Computed values

At the r2SCAN level, rutile SnO$_2$ shows a net magnetization of 0.00 μB per atom.

According to r2SCAN, the (221) surface of YAlB4 (space group Cmmm) has a surface energy per unit area of 1.96 J/m².

According to r2SCAN, rhombohedral Ru$_3$Y$_2$Ge (space group R$\bar{3}$m, no. 166) has a V/N of 17.8 A^3/atom.

At the r²SCAN, from the Fermi surface level, Pd2Te (space group Pnma) shows an average plasma frequency of 3.74 eV.

According to r2SCAN, orthorhombic Ta$_2$C (space group Pnnm, no. 58) has a heat of formation of -0.65 eV per atom. In the lab, Ta2C (P-3m1) shows a formation enthalpy of -203 kJ/mol (298 K).

At the r²SCAN+U level, RaNiO3 (space group P63/mmc) shows a density ρ of 7.90 g/cm^3 and an E$_{compound}$ − E$_{competing}$ phases of -83 meV atom⁻¹.

At the r²SCAN+rVV10 level, ZrI2 (space group P63/mmc) shows a heat of formation of -1.02 eV per atom. Experimentally, ZrI2 (phase not stated) has a formation enthalpy of -259.41 kJ/mol, or -0.89619 eV/atom (298 K).

At the r2SCAN level, tetragonal Sn$_2$Ge (space group P4$_2$/ncm, no. 138) (temperature: 300) shows a lattice thermal conductivity along the most conductive direction at room temperature (BTE, r2SCAN) of 15.66 W/(m K), a mean κ$_{lat}$ at room temperature with no phonon–isotope scattering (r2SCAN phonon BTE) of 15.35 W/(m K), a four-phonon contribution to the total scattering rate of heat-carrying phonons at room temperature (BTE, r2SCAN) of 11.1 %, a phonon mean free path at which the normalized cumulative κ$_L$ reaches 0.5 (BTE with r2SCAN, T = 300 K) of 544.3 nm, a lattice contribution to the thermal conductivity along a at room temperature (Boltzmann transport, r2SCAN functional) of 15.66 W/(m K) and a lattice contribution to the thermal conductivity along b at room temperature (Boltzmann transport, r2SCAN meta-GGA) of 15.66 W/(m K).